{"formula": "Sn2InPt2RhY3", "sg": "#38", "xc": "DFT-r2SCAN", "states at the Fermi level per eV per atom of its element (Y 4d)": 0.53, "states at the Fermi level per eV per atom of its element (Rh 4d)": 0.32, "states at the Fermi level per eV per atom of its element (Pt 5d)": 0.14, "states at the Fermi level per eV per atom of its element (In 5s)": 0.016, "states at the Fermi level per eV per atom of its element (In 5p)": 0.43, "states at the Fermi level per eV per atom of its element (Sn 5s)": 0.015}
{"formula": "Ga4NiDy", "sg": "#63", "xc": "DFT-r2SCAN", "states at the Fermi level per eV per atom of its element (Dy 5d)": 0.42, "states at the Fermi level per eV per atom of its element (Ni 3d)": 0.30, "states at the Fermi level per eV per atom of its element (Ga 4s)": 0.048, "states at the Fermi level per eV per atom of its element (Ga 4p)": 0.20}
{"formula": "BaPd4B", "sg": "P6/mmm", "xc": "DFT-r2SCAN", "states at the Fermi level per eV per atom of its element (Ba 5d)": 0.19, "states at the Fermi level per eV per atom of its element (Pd 4d)": 0.16, "states at the Fermi level per eV per atom of its element (B 2p)": 0.30}
{"formula": "CuNi5Ti6", "sg": "#2", "xc": "DFT-r2SCAN", "states at the Fermi level per eV per atom of its element (Ti 3d)": 0.92, "states at the Fermi level per eV per atom of its element (Ni 3d)": 0.40, "states at the Fermi level per eV per atom of its element (Cu 3d)": 0.15}
{"formula": "Rh3MnNb2", "sg": "#65", "xc": "DFT-r2SCAN", "states at the Fermi level per eV per atom of its element (Nb 4d)": 0.67, "states at the Fermi level per eV per atom of its element (Mn 3d)": 0.44, "states at the Fermi level per eV per atom of its element (Rh 4d)": 0.33}
{"formula": "Sn2LaSr", "sg": "#26", "xc": "DFT-r2SCAN", "states at the Fermi level per eV per atom of its element (Sr 4d)": 0.59, "states at the Fermi level per eV per atom of its element (La 5d)": 1.02, "states at the Fermi level per eV per atom of its element (La 4f)": 0.074, "states at the Fermi level per eV per atom of its element (Sn 5s)": 0.024, "states at the Fermi level per eV per atom of its element (Sn 5p)": 0.29}
{"formula": "In2ZnSr", "sg": "#63", "xc": "DFT-r2SCAN", "states at the Fermi level per eV per atom of its element (Sr 4d)": 0.39, "states at the Fermi level per eV per atom of its element (Zn 3d)": 0.008, "states at the Fermi level per eV per atom of its element (In 5s)": 0.071, "states at the Fermi level per eV per atom of its element (In 5p)": 0.30}
{"formula": "GaVTi6", "sg": "#38", "xc": "DFT-r2SCAN", "states at the Fermi level per eV per atom of its element (Ti 3d)": 0.81, "states at the Fermi level per eV per atom of its element (V 3d)": 0.38, "states at the Fermi level per eV per atom of its element (Ga 4s)": 0.018, "states at the Fermi level per eV per atom of its element (Ga 4p)": 0.24}
{"formula": "RuCo2Sc8", "sg": "#12", "xc": "DFT-r2SCAN", "states at the Fermi level per eV per atom of its element (Sc 3d)": 0.93, "states at the Fermi level per eV per atom of its element (Co 3d)": 0.77, "states at the Fermi level per eV per atom of its element (Ru 4d)": 0.17}
{"formula": "CuNi8Y3", "sg": "#160", "xc": "DFT-r2SCAN", "states at the Fermi level per eV per atom of its element (Y 4d)": 0.32, "states at the Fermi level per eV per atom of its element (Ni 3d)": 0.71, "states at the Fermi level per eV per atom of its element (Cu 3d)": 0.063}
{"formula": "SmNiIn", "sg": "P-62m", "xc": "DFT-r2SCAN", "states at the Fermi level per eV per atom of its element (Sm 5d)": 1.07, "states at the Fermi level per eV per atom of its element (Ni 3d)": 0.60, "states at the Fermi level per eV per atom of its element (In 5s)": 0.037, "states at the Fermi level per eV per atom of its element (In 5p)": 0.87}
{"formula": "Ta3Bi4O14", "sg": "#15", "xc": "DFT-r2SCAN", "states at the Fermi level per eV per atom of its element (Bi 6s)": 0.26, "states at the Fermi level per eV per atom of its element (Bi 6p)": 0.042, "states at the Fermi level per eV per atom of its element (Ta 5d)": 0.063, "states at the Fermi level per eV per atom of its element (O 2p)": 0.27}
{"formula": "InFeTa6", "sg": "#200", "xc": "DFT-r2SCAN", "states at the Fermi level per eV per atom of its element (Ta 5d)": 0.91, "states at the Fermi level per eV per atom of its element (Fe 3d)": 0.42, "states at the Fermi level per eV per atom of its element (In 5s)": 0.032, "states at the Fermi level per eV per atom of its element (In 5p)": 0.23}
{"formula": "Ni2YLa", "sg": "#38", "xc": "DFT-r2SCAN", "states at the Fermi level per eV per atom of its element (La 5d)": 0.74, "states at the Fermi level per eV per atom of its element (La 4f)": 0.088, "states at the Fermi level per eV per atom of its element (Y 4d)": 0.77, "states at the Fermi level per eV per atom of its element (Ni 3d)": 0.28}
{"formula": "Ni3Sb5Te", "sg": "#10", "xc": "DFT-r2SCAN", "states at the Fermi level per eV per atom of its element (Ni 3d)": 0.45, "states at the Fermi level per eV per atom of its element (Sb 5s)": 0.063, "states at the Fermi level per eV per atom of its element (Sb 5p)": 0.30, "states at the Fermi level per eV per atom of its element (Te 5s)": 0.041, "states at the Fermi level per eV per atom of its element (Te 5p)": 0.29}
{"formula": "Ga3NiCa2", "sg": "#194", "xc": "DFT-r2SCAN", "states at the Fermi level per eV per atom of its element (Ca 3d)": 0.26, "states at the Fermi level per eV per atom of its element (Ni 3d)": 0.46, "states at the Fermi level per eV per atom of its element (Ga 4s)": 0.050, "states at the Fermi level per eV per atom of its element (Ga 4p)": 0.30}